SrBiO2Br (space group Cmcm), (100) surface, 11.7 Å film / HSE06 / IP 6.9 eV
In3PAs2 (space group P3m1), (11-20) surface, 4.3 Å film / PBE / IP 5.2 eV